First-principles data

Formula, Space group, System, Theory, Remark, Result
α-cristobalite SiO2(101) with 4.9 Cl per nm², -, "etch step (*O)2SiCl2 + HCl(g) + H2O(g) → (*O)SiCl3 + *OH + H2O(g) (HCl breaking the Si-O back bond, with H2O as the proton's relay; once the site has reacted with 1 HCl), 1.63 nm² cell", transition-state theory on HSE06-D3(BJ)//r2SCAN+rVV10 with a ωB97M-V cluster correction, r2SCAN+rVV10 missed its lab check on barriers, log10 of the rate constant in s⁻¹ for passage from the adsorbed state through the TS at 25 °C -19.4; log10 of the rate constant in s⁻¹ for passage from the adsorbed state through the TS at 250 °C -7.1; log10 of the rate constant in s⁻¹ for passage from the adsorbed state through the TS at 600 °C -0.6
a Ge dangling bond (backed by two Si and one Ge) with added OH near the interface of SiO2 on relaxed Si0.5Ge0.5(001), -, 0.5 Å into the Si0.5Ge0.5 from interface 2, r2SCAN meta-GGA, "one site in one model; the site was built around H, so may be tight; a lower structure may be missing; not checked against measurements", "ΔE_pass vs. O₂ and H₂ molecules, Fermi level at the Si₀.₅Ge₀.₅ midgap (exothermic < 0) -3.00 eV; passivation reaction energy (negative if exothermic) from H₂O, releasing 1/2 H₂, Fermi level at mid-gap of Si₀.₅Ge₀.₅ -0.52 eV"
cubic nickel disilicide, "Fm-3m, no. 225", "vacancy-assisted Cu migration, Si-site substitutional–vacancy pair, vacancy also on the Si site", PBEsol on r2SCAN geometries, not checked against measurements; activation energies built on it missed their lab check, "migration energy for three-dimensional diffusion 1.51 eV; maximum saddle-point energy of the dopant-moving jumps, with the lowest dopant–vacancy pair as zero 1.51 eV"
amorphous InGaO_x (In/Ga = 3/1), -, "O atom (bonded to 3 In; to 3 In and 1 Ga without the defect; 2.92 Å from the defect) at interstitial H (charge -1; as H on metal; nearest metals In at 1.8 Å, Ga at 2.1 Å, In at 2.7 Å, In at 2.9 Å and In at 3.3 Å)", r2SCAN meta-GGA, such values missed their lab check; a learned potential made the glass; usually not the lowest form at this charge, ¹⁷O quadrupole coupling constant (C_Q) -3.19 MHz; quadrupolar asymmetry parameter η_Q 0.42
2H-aluminum nitride, -, "H interstitial defect neighboring Mg incorporated on the Al sublattice, charge +1, spin 1/2, about Cs symmetry, nucleus: Al with 4 N at 1.87 to 1.91 Å, 1.91 Å from the atom with the most spin, mean of 2 alike", HSE06 hybrid DFT, the isotropic part lacks core polarization, a_iso(²⁷Al) -25.1 MHz; b(²⁷Al) = (A_∥ − A_iso)/2 0.90 MHz
MoO₂Cl₂(a) → MoO₂Cl(a) + Cl(a) on the Mo(321) surface with a preadsorbed silicon density of 5.4 atoms/nm², -, cell cross-section 1.11 nm^2, rev-vdW-DF2, "this method missed its lab check on clean surfaces' barriers; the barrier may be too high, as the path starts above the reactants' lowest state", transition-state energy referenced to the vapor-phase reactant -3.30 eV
Si-doped wurtzite AlN with Si on 6.25% of cation sites and charge-compensating vacancies on 2.08% of cation sites, -, "(0001) film, +1% biaxial strain, Al₄₄Si₃N₄₈ SQS cell, homogeneous polarization switching via the h-BN-like structure", HSE06 on r2SCAN+rVV10 geometries, -, computed energy gap (at the transition state) 4.61 eV
amorphous GaZnO_x (Ga/Zn = 1/2), -, "Zn atom (neighbours O at 1.88, 1.95, 2.01 and 2.01 Å; nearest metal Zn at 2.89 Å; 2.44 Å from the defect) at interstitial H (charge +1; as a hydroxyl; nearest metals Zn at 2.4 Å, Zn at 2.4 Å, Zn at 2.4 Å, Ga at 2.6 Å and Zn at 2.8 Å)", LAK on r2SCAN geometries, such values missed their lab check; a learned potential made the glass; includes a lasting rearrangement of the glass, ⁶⁷Zn quadrupole coupling C_Q (eQV_zz/h) 21.5 MHz; quadrupolar asymmetry parameter η_Q 0.74
dissociation of adsorbed HCl into adsorbed Cl and H on the Si-terminated NbSi₂(10-12) surface precovered with 3.9 SiCl per nm², -, cell cross-section 1.53 nm^2, optB88-vdW//rev-vdW-DF2, not checked against measurements, "surface reaction energy ΔE, each adsorbate in its own cell -0.80 eV"
amorphous InGaZnO_x (In/Ga/Zn molar ratio 5/1/6), -, "O atom (bonded to 2 In and 1 Zn; to 2 In and 2 Zn without the defect; 2.60 Å from the defect) at interstitial H (charge -1; as H on metal; nearest metals Zn at 1.6 Å, In at 2.0 Å, Zn at 2.4 Å, Zn at 2.6 Å and Zn at 3.2 Å)", r2SCAN meta-GGA, such values missed their lab check; a learned potential made the glass; usually not the lowest form at this charge; includes a lasting rearrangement of the glass, ¹⁷O quadrupole coupling constant (C_Q) 3.96 MHz; quadrupolar asymmetry parameter η_Q 0.83
interstitial H near the interface of SiO2 on relaxed Si0.75Ge0.25(001), -, "0.2 Å into the Si0.75Ge0.25 from interface 1, bonded to 2 Si at charge +1, bonded to 1 Si at charge -1", TASK, one site in one model; shallow levels aren't counted; its depth differs with its charge, stable charge state at the VBM of Si₀.₇₅Ge₀.₂₅ 1 e; lowest-energy charge state with the Fermi level at the Si₀.₇₅Ge₀.₂₅ CBM -1 e
adsorbed SF₆ on a bare β-Si₃N₄ (0001) surface, -, "non-dissociative adsorption, θ = 0.67 nm⁻²", r2SCAN+rVV10, "the surface is metastable, as it has a lower form; at best metastable, as a reacted form is lower in r2SCAN+rVV10", "q_ads (Bader, net) -0.04 e; E_vac(after adsorption) − E_vac(before adsorption) -0.74 eV"
"hydroxylated bixbyite In2O3(111), with 3.4 bridging OH per nm²", -, "O atom (in CH3O; bonded to C, and to 2 In of the surface) of the adsorbed product of the step OH* + MeOH → OMe* + H2O, coverage 0.56 per nm²", PBEsol ΔSCF on r2SCAN+rVV10 geometries, the product may have lower forms, BE(O 1s) relative to E_vac of the surface prior to adsorption (single-line experimental calibration) 535.17 eV; XPS chemical shift of O 1s from the substrate component 1.11 eV
planar-constrained hexagonal h-GaN with 8.33% of the cations replaced by Ca and 8.33% by Ti, -, "film constrained in plane to the (0001) net of the wurtzite phase, equibiaxial strain -2%, alloy modeled by one Ga₄₀Ca₄Ti₄N₄₈ SQS", r2SCAN+rVV10, not checked against measurements, lattice parameter a 3.174 angstrom; unit-cell dimension along the c axis 5.256 angstrom
HZO, "Pc, no. 7", "Ta incorporated on the Hf sublattice, spin-polarized, total moment 1 μB at charge state -2 and 0 μB at charge state -3", HISS, "one charge is never the lowest (negative U); a lower electronic state was found; such barriers missed their lab check, and real ones can be far lower", "electron capture barrier E_b (classical, CCD, initial charge state q = -2) 0.21 eV; electron capture barrier from Marcus theory (initial charge state -2) 0.08 eV"
trigonal Pd₂Al₃, "P-3m1, no. 164", "freestanding NW (wire axis ∥ [0001], D = 0.63 nm), wire stoichiometry Al₆Pd₄, 10 atoms in the 1D unit cell", r2SCAN meta-GGA, -, fraction of bulk bonds broken in the ideal cut (bond cutoff 3.08 Å) 43 %; fraction of atoms with CN < CN_bulk in the ideal bulk-truncated structure 100 %